First-principles data

r2SCAN meta-GGA run on Zn12CdMg3Te16(100) (I-4m2) finished: surface energy = 0.32 J/m²
r2SCAN meta-GGA run on Ga2Cu2Te3Se(110) (C2) finished: surface energy = 0.41 J/m²